First-principles data

DD-PBE0 on HSE06 geometries gives a missing gallium atom complexed with substitutional fluorine on the nitrogen site in α-GaN (charge +1, spin 1, about Cs symmetry, nucleus: Ga with 4 N at 1.93 to 1.95 Å, 1.93 Å from the atom with the most spin, mean of 2 alike) (remark: the ground state is unsure; the isotropic part lacks core polarization) a Fermi contact term for ⁶⁹Ga of -48.3 MHz and an anisotropic part (A∥ − a$_{iso}$)/2 of the ⁶⁹Ga hyperfine interaction of 0.39 MHz.